compound	symmetry	functional	remark	magnetic moment [μB/atom]
Sr3Bi2Te2S4	R-3m	r2SCAN+rVV10	-	0.0
ruthenium trioxide (RuO3)	R-3c	r²SCAN	the magnetic order is undecided	0.0